Computed values

Calculations on HfNiP(0 1 0) (Pnma) (film thickness 3.7 Å) with DFT (r2SCAN) yield a mean distance to the nearest neighbour of 2.348 Å, a distance between the film's outermost nuclei of 2.150 Å and a shortest distance between two atoms of 2.239 Å.
With DFT (r2SCAN), we obtain for RuPtNi$_{2}$Al$_{4}$(1 1 0) (P4mm) (film thickness 8.5 Å) a mean distance to the nearest neighbour of 2.476 Å, a distance between the film's outermost nuclei of 6.585 Å and a shortest distance between two atoms of 2.364 Å.
With DFT-PBEsol, we obtain for RuCuAl$_{4}$(1 0 1) (P4/nbm) (film thickness 11.7 Å) a mean distance to the nearest neighbour of 2.480 Å, a distance between the film's outermost nuclei of 10.36 Å and a shortest distance between two atoms of 2.441 Å.
With r2SCAN+D3(BJ), we obtain for an atomically thin sheet of BiSb$_{2}$Te$_{4}$ (R$\bar{3}$m) (1-layer) a mean distance to the nearest neighbour of 3.056 Å, a height between the outermost atoms of 10.65 Å and a lattice constant a of 4.457 Å.